amorphous InGaZnO₄ quenched at 3 K/ps, O atom (bonded to 2 In and 2 Zn at 2.02 to 2.20 Å), defect-free, quenched sample 3
functional: HSE06 on r²SCAN geometries
remark: such values missed their lab check; a learned potential made the glass
quadrupole coupling C_Q of ¹⁷O: 1.57 MHz